Computed values

Task: estimate the r2SCAN+D4 result for trigonal PoTe₂ (P3̄m1).
Answer: volume per atom 35.8 Å^3/atom

Task: estimate the r2SCAN result for monoclinic FeBe₂B₂ (C2/m).
Answer: volume per atom 8.2 Å^3/atom

Q: What does r2SCAN give for tetragonal Ag₂MgO₂ (I4̄2d)?
A: The volume per atom is 13.5 Å^3/atom.

Q: What does r2SCAN give for pyrochlore Y2Hf2O7 (Fd-3m)?
A: The volume per atom is 13.0 Å^3/atom.

Task: estimate the PBEsol result for monoclinic Ba₁₀Ir₃O₁₈(O₂) (C2).
Answer: volume per atom 16.5 Å^3/atom

Q: What does r2SCAN give for orthorhombic ScGaHfO₅ (Cmc2₁)?
A: The volume per atom is 12.7 Å^3/atom.

Task: estimate the r2SCAN result for tetragonal Sc₃Co₄Pd₂In₃ (I4/mmm).
Answer: volume per atom 16.0 Å^3/atom

Task: estimate the PBEsol result for rhombohedral Ni₄Cu (R3̄m).
Answer: volume per atom 10.5 Å^3/atom

Q: What does r2SCAN give for Ba3RhSe5 (P21)?
A: The volume per atom is 31.1 Å^3/atom.

Task: estimate the r2SCAN+rVV10 result for orthorhombic Zr₂SnO₆ (Pbcn).
Answer: volume per atom 12.1 Å^3/atom

Q: What does r2SCAN+rVV10 give for monoclinic Ni₃AgAs₃ (Pm)?
A: The volume per atom is 14.6 Å^3/atom.

Q: What does r2SCAN+U give for orthorhombic CuPdO₂ (Fmmm)?
A: The volume per atom is 11.6 Å^3/atom.